DFT results

According to harmonic transition-state theory on RPBE//rev-vdW-DF2, CH3N* → CH2N* + H* on Rh(111) has a log10 of the rate constant of the forward reaction in s⁻¹ at 200 °C of 2.5, a log10 of the rate constant of the forward reaction in s⁻¹ at 300 °C of 4.3, a log10 of the rate constant of the forward reaction in s⁻¹ at 400 °C of 5.6 and a log10(k_rev/s⁻¹) at 300 °C, per site at unit coverages of 6.6.

According to harmonic transition-state theory on r2SCAN+rVV10//rev-vdW-DF2, the reaction Al(CH3)F* → AlF* + CH3* on Mo(111) (remark: the same calculation in rev-vdW-DF2 missed its lab check on barriers) has a log10 of the rate constant of the forward reaction in s⁻¹ at 200 °C of 7.6, a log10 of the rate constant of the forward reaction in s⁻¹ at 300 °C of 8.7, a log10 of the rate constant of the forward reaction in s⁻¹ at 400 °C of 9.4 and a log10(k_rev/s⁻¹) at 300 °C, per site at unit coverages of 8.4.

At the harmonic transition-state theory on optB88-vdW//rev-vdW-DF2 level, the reaction Mo(N(CH3)2)3* → Mo(N(CH3)2)2* + N(CH3)2* on Mo/N-terminated β-Mo2N(001) (remark: the same calculation in rev-vdW-DF2 missed its lab check on barriers; the program warned about an electronic state) shows a log10 of the rate constant of the forward reaction in s⁻¹ at 200 °C of 4.4, a log10 of the rate constant of the forward reaction in s⁻¹ at 300 °C of 6.0, a log10 of the rate constant of the forward reaction in s⁻¹ at 400 °C of 7.1 and a log10(k_rev/s⁻¹) at 300 °C, per site at unit coverages of 6.9.

According to harmonic transition-state theory on r2SCAN+rVV10//rev-vdW-DF2, the surface reaction CHCHC(O)CHC(ads) + O(ads) → CCHC(O)CHC(ads) + OH(ads) on Ru(0001) (remark: the same calculation in rev-vdW-DF2 missed its lab check on barriers) has a log₁₀(k1/s⁻¹), forward step, per site with θ = 1 for each adsorbed reactant, T = 200 °C of -2.7, a log₁₀(k1/s⁻¹), forward step, per site with θ = 1 for each adsorbed reactant, T = 300 °C of 0.1, a log₁₀(k1/s⁻¹), forward step, per site with θ = 1 for each adsorbed reactant, T = 400 °C of 2.1 and a log10(k_rev/s⁻¹) at 300 °C, per site at unit coverages of 4.0.

According to harmonic transition-state theory on r2SCAN+rVV10//rev-vdW-DF2, the reaction AlH2(CH3CH(CH3)O)* → AlH(CH3CH(CH3)O)* + H* on Al-terminated γ-TiAl(110) (remark: the same calculation in rev-vdW-DF2 missed its lab check on barriers; the saddle has no imaginary mode on a rigid slab; the slab's lower magnetic state isn't used) has a log10 of the rate constant of the forward reaction in s⁻¹ at 200 °C of 12.5, a log10 of the rate constant of the forward reaction in s⁻¹ at 300 °C of 12.5, a log10 of the rate constant of the forward reaction in s⁻¹ at 400 °C of 12.5, a log10(k_rev/s⁻¹) at 300 °C, per site at unit coverages of 7.9 and a log10 of the reaction probability per incident gas molecule at 300 °C of 0.0.

At the harmonic transition-state theory on r2SCAN+rVV10//rev-vdW-DF2 level, the reaction (Cp)* → cyclo[CCHCHCHCH]* + H* on Si-terminated IrSi(011) (axes b < a < c) (remark: the same calculation in rev-vdW-DF2 missed its lab check on barriers) shows a log10 of the rate constant of the forward reaction in s⁻¹ at 200 °C of 2.6, a log10 of the rate constant of the forward reaction in s⁻¹ at 300 °C of 4.5, a log10 of the rate constant of the forward reaction in s⁻¹ at 400 °C of 5.9 and a log10(k_rev/s⁻¹) at 300 °C, per site at unit coverages of 4.3.

According to harmonic transition-state theory on RPBE//rev-vdW-DF2, the reaction N2* → 2 N* on Ir(211) precovered with 11.0 F per nm² (1.09 nm² cell) (remark: the layer rearranges into a higher form than its reference, and a lower one may exist; the barrier may be too high, as the path starts above the reactants' lowest state; the reactant is unbound in this method, so this means little) has a log10 of the rate constant of the forward reaction in s⁻¹ at 200 °C of -15.3, a log10 of the rate constant of the forward reaction in s⁻¹ at 300 °C of -10.6 and a log10 of the rate constant of the forward reaction in s⁻¹ at 400 °C of -7.3.

At the harmonic transition-state theory on optB88-vdW//rev-vdW-DF2 level, decomposition of adsorbed CHNC to adsorbed CH and adsorbed CN on Co/Si-terminated CoSi(100) (remark: the same calculation in rev-vdW-DF2 missed its lab check on barriers) shows a log10 of the rate constant of the forward reaction in s⁻¹ at 200 °C of 4.3, a log10 of the rate constant of the forward reaction in s⁻¹ at 300 °C of 5.9, a log10 of the rate constant of the forward reaction in s⁻¹ at 400 °C of 7.1 and a log10(k_rev/s⁻¹) at 300 °C, per site at unit coverages of 4.4.